Crystal & System & Theory & Remark & Charge state with the lowest formation energy at every Fermi level in the GaAs gap [e] \\
\hline
oxygen vacancy near the interface between Al$_2$O$_3$ and As-terminated GaAs(001) & 4.7 Å into the amorphous Al2O3 from interface 1, the upper As-terminated (001) face of GaAs against Al2O3, at a site bonded to 2 Al & TASK & one site in one model; shallow levels aren't counted & 0.00 \\